Simulation summary

With r²SCAN, we obtain for As at the Ga site near the interface of pseudomorphic In0.5Ga0.5As on an InP(001) substrate (8.1 Å into the In0.5Ga0.5As from interface 1, at a site bonded to 4 As, Fermi level at the VBM of In0.5Ga0.5As, against grey As and α-Ga) (remark: one site in one model; not checked against measurements) an E_form(q = +2) of 1.99 eV, an E_form(q = +1) of 1.93 eV and an E_form(q = 0) of 2.16 eV.